Within transition-state theory on HSE06-D3(BJ)//r2SCAN+rVV10, the reaction [CH3O3S]* + MoCl5 → Cl* + [CH3O3S]MoCl4 at a full inhibitor layer of methanesulfonic acid (bound by MeSO3H + OH* → CH3SO3* + H2O; 3.4 per nm²), less one molecule per cell, on a-SiO<sub>2</sub> with an OH site density of 4.1 sites/nm² (surface cell area 1.45 nm², p = 10 Pa) (remark: not checked against measurements; a higher saddle may lie on the way; from a constrained structure, not a true saddle; one patch of a glass that a learned potential made; the slab has a lower form; with estimated vibrations) is found to have an Arrhenius activation energy of the reaction from the adsorbed state at 400 °C of 1.52 eV, a lg(k/s⁻¹) for the reaction starting from the adsorbed state, 400 °C of 1.8, a log10 of the reverse rate constant in s⁻¹ at 400 °C of 7.1 and a log10 of the probability of reaction per gas-surface collision at 400 °C of -9.0.